Calculated properties

Compound  Space group  Functional  Result
K3NaPo2  No. 72  r2SCAN+rVV10  electric field gradient V_zz at Na -0.37 ×10²¹ V/m²; quadrupole asymmetry parameter for sodium 0.86; unsigned quadrupole coupling constant (QCC) of Na 0.938 MHz; position of the highest-frequency peak in the sodium NQR spectrum 0.523 MHz; electric field gradient V_zz at Po 14.3 ×10²¹ V/m²; quadrupole asymmetry parameter for polonium 0.60
Th2Au  No. 140  r²SCAN  unscreened intraband plasma energy 3.93 eV; minimum unscreened ħω_p over polarizations 3.67 eV; lowest plasmon frequency 13.02 eV; −ε_1/ε_2 at 633 nm 0.77; total solar absorptance of an opaque surface 25 %; visible light transmittance of a 10 nm film 18 %